Calculated properties

DFT (PBEsol) predicts that a CoGeNiSi(1 1 0) slab [Pmm2] (thickness t = 8.9 Å) has an average DOS within approximately ±0.2 eV of the Fermi level of 0.635 states/eV per atom.
DFT (PBEsol) predicts that a 2D sheet of HfSeTe [P3m1] (3L) has an average DOS within approximately ±0.2 eV of the Fermi level of 0.227 states/eV per atom.
r2SCAN meta-GGA predicts that Pd [Fm-3m] has an average DOS within approximately ±0.2 eV of the Fermi level of 1.995 states/eV per atom and an average Fermi velocity of 3.026 10⁵ m/s.
DFT (PBE) gives an Al₄TaTi(0 1 0) slab [Amm2] (thickness t = 5.9 Å) an average DOS within approximately ±0.2 eV of the Fermi level of 0.612 states/eV per atom.